DFT results

Cr₂B in Fddd, no. 70, (010) surface plane, 7.3 Å slab; r²SCAN+rVV10; N(E) within ~0.2 eV of E_F: 1.024 states/eV per atom
Zr₃Co₂In₃ in P31m, no. 157, neutral V_Co center, supercell of 24 atoms; HSEsol; N(E) within ~0.4 eV of E_F: 0.438 states/eV per atom
Rh₄Co in I4/m, no. 87, (110) surface plane, 4.2 Å slab; HISS; N(E) within ~0.2 eV of E_F: 0.269 states/eV per atom; DOS spin polarization near E_F: -13.81 %; largest local magnetic moment (spin contribution): 2.519 Bohr magnetons
CrFe₃Sb₄ in P-3m1, no. 164, (10-10) surface plane, 10.2 Å slab; r2SCAN (remark: doubtful: it includes the strain energy of another functional's geometry); γ_surf: 0.86 J/m2
In₂Ga₅P₇ in Cm, no. 8, Sn_In center (site 2 of 2), 1 in every 4 substituted; PBEsol (remark: doubtful: it relaxed to a cell whose proportions differ from the given one's by over 8%); substitution energy: 1.17 eV
Ba₄Pd₃ in I-43d, no. 220; BEEF-vdW; N(E) within ~0.4 eV of E_F: 0.572 states/eV per atom
TiTaZnC, (11-20) film, about 9 Å thick (on the ordered crystal's own axes); PBEsol; WF: 3.30 eV
ZrS₂ in Fd-3m, no. 227, (001) surface plane, 10.3 Å slab; HSE06; calculated direct band gap: 1.532 eV
SrCa₁₁ in P4/mmm, no. 123, neutral V_Ca center (site 3 of 5), supercell of 24 atoms, under strontium-rich conditions; PET-OMat-S (machine-learned potential); defect formation energy: 1.02 eV
Y₂GaSi₂, (100)-oriented slab, film thickness ~8 Å, plane indexed on the ordered lattice, La replacing the outermost Y atoms; PBEsol; average distance from each atom to its closest neighbor: 2.659 Å; out-of-plane distance between the outermost atoms: 6.517 Å; nearest-neighbor distance between a substituted site and the rest of the film: 2.956 Å
Ba₂SrZn in P4/mmm, no. 123; PBEsol; N(E) within ~0.4 eV of E_F: 1.120 states/eV per atom
Rb₂Ni₃S₄ in Fmmm, no. 69, (110) surface plane, 7.5 Å slab; HISS; largest local magnetic moment (spin contribution): 0.817 Bohr magnetons
Ag₃ZnIn₈ in Pm-3m, no. 221, (111) surface plane, 11.3 Å slab; r2SCAN (remark: doubtful); N(E) within ~0.2 eV of E_F: 0.425 states/eV per atom
FeCoPtNi in I-4m2, (100) surface, 5.5 Å film; HSE06 (remark: doubtful: the cells may be in different spin or electronic states, so their differences needn't come from the stated change); magnetic moment per atom: 1.68 μ_B/atom
Al in I4/mmm, no. 139, Sb_Al center, 1 in every 36 substituted; BEEF-vdW; substitution energy: 1.14 eV
TaPd₆Bi in P4/mmm, no. 123, neutral V_Ta center, 32 atoms per supercell, pure elements as reference; optB88-vdW (remark: doubtful: it includes the strain energy of another functional's geometry); defect formation energy: 1.42 eV